DFT results

Mn2SeTe in Pmmn; PBEsol+DMFT (remark: not the ground state); largest lasting magnetic moment of any d shell in the paramagnetic regime: 4.421 Bohr magnetons; largest instantaneous d-shell magnetic moment: 4.468 Bohr magnetons
Al1 Fe3 Pt12 in P4/mmm, tetragonal, +1.5% isotropic strain within the (001) plane; PBEsol+DMFT; largest lasting magnetic moment of any d shell in the paramagnetic regime: 2.885 Bohr magnetons; largest instantaneous d-shell magnetic moment: 3.025 Bohr magnetons